First-principles data

tetragonal Mn4RhCo3 (I4/mmm, #139) by PET-OMat-S (machine-learned potential) -> elastic constant C44 108.5 GPa, Poisson's ratio (Hill average) 0.310, longitudinal speed of sound in a polycrystal 5.979 km/s, transverse speed of sound in a polycrystal 3.138 km/s, elastic Debye temperature 453.8 K
TiTa5Al2C4 (P-3m1) by r2SCAN+SOC -> density of states within about 0.4 eV of the Fermi level 0.232 states/eV per atom
monoclinic Sr3Au2Ge2(001) slab (C2/m, #12), 21.7 Å film by DFT-PBEsol -> work function 3.01 eV
VHfTaC3 (I4mm) by SevenNet-l3i5 (machine-learned potential) -> elastic constant C44 124.6 GPa, Poisson's ratio (Hill average) 0.256, longitudinal speed of sound in a polycrystal 6.796 km/s, transverse speed of sound in a polycrystal 3.893 km/s, elastic Debye temperature 577.5 K
RhMn3Se8 (P-3m1) by DFT-r2SCAN (remark: doubtful: it includes the strain energy of another functional's geometry) -> energy of formation -0.62 eV/atom
SnHfNb2S8 (P2/m), neutral Sn-on-Nb antisite (site 1 of 2), 24-atom cell, from the pure elements by rev-vdW-DF2 (remark: doubtful: it includes the strain energy of another functional's geometry) -> defect formation energy 2.38 eV
triclinic Mn2CuAs2O8(001) slab (P-1, #2), 6.2 Å film by DFT-r2SCAN -> largest spin moment on one atom 4.220 μB
tetragonal YScN2(001) slab (I4_1/amd, #141), 13.9 Å film by HISS -> calculated smallest direct gap 1.600 eV
Ba2Mg3In4Al (C222) by r2SCAN+rVV10 -> density of states within about 0.4 eV of the Fermi level 0.418 states/eV per atom
CuPdBiSe3 (P212121), (001) surface, 6.7 Å film by DFT-r2SCAN -> ionization energy 5.33 eV
cubic ScHfIrPd(110) slab (F-43m, #216), 11.5 Å film by PET-OMat-S (machine-learned potential) -> surface energy 1.30 J/m2
PdP2 (Pa-3), Ag substituting for Pd, 12.5% Ag by AM05 -> calculated gap between filled and empty levels 0.000 eV
tetragonal Fe4Co7Pt3 (P4mm, #99), Mo(Fe) center (site 3 of 4), 25% Mo by AM05 -> density of states within about 0.4 eV of the Fermi level 1.038 states/eV per atom, spin polarisation near the Fermi level -42.69 %, net spin moment of the cell 19.97 μB, largest spin moment on one atom 2.649 μB
Ag6Al (I4/mmm), (001) surface, 13.5 Å film by DFT-r2SCAN -> calculated band gap 0.00 eV
α2-Ti3Al, Mg(Al) center, 1 in 6 by DFT (LDA) -> substitution energy 1.85 eV
PtZn8 (I4/mmm) by DFT-r2SCAN -> energy of formation -0.15 eV/atom